First-principles data

monoclinic MgO9P3 (Cc) | DFT-r2SCAN | magnetization M: 0.08 Bohr magnetons per atom
trigonal Cl6CoRbSb (P312) | r2SCAN+U+rVV10 | magnetization M: 0.33 Bohr magnetons per atom
cubic CeF6Fe (Fm-3m) | r2SCAN+U | magnetization M: 0.75 Bohr magnetons per atom
rhombohedral Ba3Pt2 (R-3c) | DFT-r2SCAN | magnetization M: 0.04 Bohr magnetons per atom
tetragonal NiPt8 (I4/mmm) | DFT-r2SCAN | magnetization M: 0.00 Bohr magnetons per atom
Nb2VMn5B2 (P4/mbm) | DFT-r2SCAN | magnetization M: 0.60 Bohr magnetons per atom
hexagonal Co4PtV (P6/mmm) | DFT-r2SCAN | magnetization M: 0.85 Bohr magnetons per atom
cubic C6Mn21W2 (Fm-3m) | DFT-r2SCAN | magnetization M: 0.52 Bohr magnetons per atom